First-principles data

According to rSCAN, monoclinic SrLaSi4 (space group P2/c) (remark: doubtful: it includes the strain energy of another functional's geometry) has an enthalpy of mixing ΔH_mix from the I41/amd end members SrSi2 and LaSi2 of -3.005 meV per atom.